Computed values

crystal, system, method, remark, smallest-magnitude principal value of the ¹¹⁹Sn hyperfine tensor [MHz], intermediate-magnitude principal component of the tin-119 hyperfine interaction [MHz], largest-magnitude principal value of the ¹¹⁹Sn hyperfine tensor [MHz]
rutile SnO2, "nitrogen-nitrogen pair (NO–NO), charge +1, spin 1/2, about C1 symmetry, nucleus: Sn with 5 O at 2.03 to 2.08 Å and 1 N at 2.13 Å, 2.13 Å from the atom with the most spin", HSE, this charge is never the stable one; the isotropic part lacks core polarization, 321, 324, 349